compound; case; method; remark; result
Si-doped t-ZrO₂ (P42/nmc, 6.25% Si on cation sites); in-plane cell vectors of the polar phase's (111) plane scaled by +3% biaxial strain, own orientation of lowest energy, one special quasi-random Zr₃₀Si₂O₆₄ cell; r2SCAN+rVV10; the tetragonal cell is distorted, and is tetragonal only on average; "mean net Bader charge of Si 3.31 e; mean net Bader charge of Zr 2.69 e; mean net Bader charge of O -1.37 e"
Si-doped t-HfO₂ (P42/nmc, 6.25% Si on cation sites); in-plane cell vectors of the polar phase's (001) plane scaled by +2% biaxial strain, own orientation of lowest energy, one special quasi-random Hf₃₀Si₂O₆₄ cell; r2SCAN+rVV10; the tetragonal cell is distorted, and is tetragonal only on average; "mean net Bader charge of Si 3.31 e; mean net Bader charge of Hf 2.73 e; mean net Bader charge of O -1.38 e"
tetragonal (P42/nmc) Hf0.5Zr0.5O2 with Si on 6.25% of the cation sites; clamped to the polar phase's (111) plane at +1% biaxial strain, in its own lowest orientation, one quasi-random Hf15Zr15Si2O64 cell; r2SCAN+rVV10; the tetragonal cell is distorted, and is tetragonal only on average; "mean net Bader charge of Si 3.31 e; mean net Bader charge of Hf 2.73 e; mean net Bader charge of Zr 2.70 e; mean net Bader charge of O -1.38 e"